First-principles data

Task: estimate the DFT-r2SCAN result for triclinic Ga2AlB3 (P-1, triclinic).
Answer: net moment 0.00 μB/atom

Q: What does DFT-r2SCAN give for tetragonal CaMn3Ge (P4/nmm, tetragonal)?
A: The net moment is 0.00 μB/atom.